## B₂InN₃, neutral missing N atom (VN) in a sheet, 24-atom simulation cell
DFT (PBE) results
remark: doubtful
conduction band minimum below the vacuum level: 3.3 eV

## rhombohedral AsGa₄P₂Sb in R3m, no. 160
DFT (PBE) results
atomic volume: 24 Å³ per atom

## monoclinic Cd₄Se₃Te₃Zn₂ in Cm, no. 8
DFT (PBEsol) results
crystallographic density Dx: 5.741 g/cm^3
mean nearest-neighbour distance: 2.563 Å
lattice constant a: 7.516 Å
unit-cell edge length b: 13.01 Å
c: 7.100 Å
β (conventional cell): 90.03 °

## In3GaSe4 in Cm, sheet, 1 layer
HSE06@PBE results
calculated direct band gap: 2.385 eV

## Ta2Nb3TiC6 in Pm
DFT-LDA results
average DOS within approximately ±0.4 eV of the Fermi level: 0.342 states/eV per atom

## CuAlCr4S8 in I-4m2, Ni substituting for Cr, 1 in 8
r2SCAN meta-GGA results
net spin magnetization integrated over the cell: 22 μB
largest atomic spin magnetic moment: 2.774 μB

## Ni6CuIn3Au2 in Pmm2
DFT (PBE) results
remark: doubtful: it includes the strain energy of another functional's geometry
ΔE_mix vs. Pmm2 Ni₆CuIn₅ and Pmm2 Ni₆CuAu₅: -5.842 meV per atom

## Mo2Cr in I4/mmm, (110) surface, 10.9 Å film
PET-OMat-S (machine-learned potential) results
γ_surf: 2.8 J/m^2

## monoclinic ordered NbAs₀.₅P₀.₅(0 1 0) surface in Cm, no. 8, 5.1-Å-thick slab
DFT (PBE) results
work function: 4.4 eV

## monoclinic AlAs₃Ga₅P₃ in Pm, no. 6, neutral missing As atom (VAs) (site 2 of 3), 24-atom supercell, elemental reference states
RPBE+D3 results
remark: doubtful: it includes the strain energy of another functional's geometry
ΔEf: 3.3 eV

## orthorhombic LaN₄Sc₃ in Cmmm, no. 65
DFT (PBE) results
lattice constant a: 6.734 Å
unit-cell edge length b: 9.484 Å
c: 3.337 Å

## L12 AuPd₃(1 1 1) surface, 6.8-Å-thick slab
DFT (PBEsol) results
work function: 5.5 eV